## N1 Zr1 (#225), tensile loading in the [211] direction, uniaxial stress state
RPBE results
remark: the same calculation in r2SCAN missed its lab check
ideal tensile strength (first maximum of the true stress): 30.5 GPa

## a perfect crystal of fcc Cu, pulled normal to (001) at 0 K with the lateral lattice held and no shear, in its smallest cell, which allows no slip
PBEsol results
remark: not checked against measurements
ideal tensile strength σ_max (peak normal stress): 28.0 GPa

## Ir1 Si1 (#62), MnP prototype, b < a < c setting, [010] tensile loading, other stresses relaxed to zero
r²SCAN results
remark: this method missed its lab check; in r2SCAN an instability sets in before the peak
ideal tensile strength (first maximum of the true stress): 24.2 GPa
ideal strength normalized by Young's modulus: 0.250